When the band of the rock of GeH3 bonded to Ge (2 modes per cell) at the reacting site after the step GeH4(g) + Cl* → GeH3* + HCl(g) (at a surface Ge atom next to Si) on Si(001)-(2×1):Cl surface (2.4 nm² per periodic cell) is calculated with PBEsol (remark: not checked against measurements; the product may have lower forms), the infrared band strength per cell for out-of-plane polarisation is 0.2 km/mol.
We ran r2SCAN+rVV10 on the band of the C-C stretch of CH3 bonded to C (mixed with the wag of CH2 bonded to C and Si; one mode per cell) at the reacting site after the step O-H* + Si(nPr)Cl3 → O-Si(nPr)Cl2* + HCl on hydroxylated (101) face of α-cristobalite SiO₂ with 4.9 OH nm⁻² present as single silanols (1.6 nm² per periodic cell) (remark: not checked against measurements; the product may have lower forms) and found that its infrared band strength per cell for out-of-plane polarisation is 0.1 km/mol.